Compound; Space group; Functional; Smallest first-neighbour distance of selenium [Å]; Distance from selenium to the furthest atom in its first coordination sphere [Å]
Mo4 S1 Se3 Te4; Pm, No. 6; r²SCAN+rVV10; 2.542; 2.564
Mg2Zn2SeTe3; Pm; PBEsol; 2.517; 2.606
Pb6 S1 Se2 Te3; C2/m, No. 12; PBEsol; 3.057; 3.064
Ge4 Se1 Sn4 Te7; Cm, No. 8; r²SCAN; 2.571; 3.334
Ge3 Se4 Sn1; Pm, No. 6; rev-vdW-DF2; 2.562; 2.802
Ge4 S1 Se2 Te1; Pm, No. 6; rev-vdW-DF2; 2.580; 2.617
Ga4 S1 Se2 Te1; Cm, No. 8; rev-vdW-DF2; 2.464; 2.472
SnGe7Se8; Cm; r²SCAN+rVV10; 2.542; 2.769
Hf1 Pt1 Se4; C2/m, No. 12; r²SCAN+rVV10; 2.543; 2.669
TaNbSe3; P21/m; PBE; 2.533; 3.037
Hf1 Se4 Zr1; P21/m, No. 11; r²SCAN; 2.664; 3.043
Bi2 Sb2 Se3 Te3; C2/m, No. 12; PBEsol; 2.744; 3.147
Mo4 Se1 Te7; Pm, No. 6; rev-vdW-DF2; 2.555; 2.568
Ge3 S2 Se2 Sn1; Pm, No. 6; rev-vdW-DF2; 2.601; 3.240
Zr2Sn3Se10; C2/m; PBE+D3(BJ); 2.682; 2.787
LiMnSeTe; Cm; PBEsol; 2.437; 2.522
Nb2Se3; P21/m; PBE; 2.526; 2.995
Cd3 S3 Se2 Zn2; Cm, No. 8; r²SCAN; 2.463; 2.652
KFeSe2; C2/c; r²SCAN; 2.358; 2.365
S3 Se2 Te3 W4; Pm, No. 6; r²SCAN+rVV10; 2.506; 2.570
SnPtSe4; C2/m; PBE+D3(BJ); 2.523; 2.713